Calculated properties

Formula	Case	Method	Normal kinetic energy of OH at 4.97 fs [eV]	Normal kinetic energy of OH at 10.11 fs [eV]	Normal kinetic energy of OH at 16.09 fs [eV]	Normal kinetic energy of OH at 24.46 fs [eV]	Normal kinetic energy of OH at 36.46 fs [eV]	Normal kinetic energy of OH at 49.96 fs [eV]
chlorinated α-Al2O3(0001), with 5.1 terminal Cl and 5.1 bridging OH per nm²	recoil ejection of OH from the surface, single trajectory, recoil energy 10.66 eV, whole OH group kicked along the outward surface normal, 3 O–Al bonds to the surface, group's O atom 2.63 Å below the topmost atom, 1.37 nm² cell, 0 K	r2SCAN molecular dynamics	9.66	7.46	4.45	2.25	1.30	1.13